HSE06 hybrid DFT run on diamond cubic Si (space group Fd-3m), interstitial Rh, charge 0, spin 1/2, about C2v symmetry, nucleus: Si with 4 Si at 2.36 Å, 6.05 Å from the atom with the most spin, mean of 4 alike (remark: sensitive to the k-mesh; the isotropic part lacks core polarization) finished: isotropic ²⁹Si hyperfine coupling a = -2.75 MHz, axial ²⁹Si hyperfine coupling b (A∥ = a + 2b) = -0.71 MHz